First-principles data

tetragonal Lu<sub>2</sub>Zr<sub>5</sub>O<sub>13</sub> in No. 119 was studied in G0W0 with spin-orbit coupling, where its computed band gap equals 4.61 eV.